We ran DD-r2SCAN on a Sr atom occupying a Hf lattice site (SrHf) in HfZrO4 (hafnium zirconate) (Pc) (total spin moment of 1 μB in the -1 charge state and 0 μB in the -2 charge state) (remark: one charge is never the lowest (negative U)) and found that its offset ΔQ of the potential energy curve minima for charge states -1 and -2 is 3.23 amu^½ Å and its maximum ionic displacement between the -1 and -2 charge states is 0.29 Å. When the etch step (*Ge)GeHCl2 → *GeCl + GeHCl(g) (GeHCl leaving) on Ge(111), with one H on each top Ge atom (1.25 nm² cell) is calculated with rev-vdW-DF2//r2SCAN+rVV10 (remark: not checked against measurements), the reaction energy with the products still on the surface, before desorption is 0.96 eV.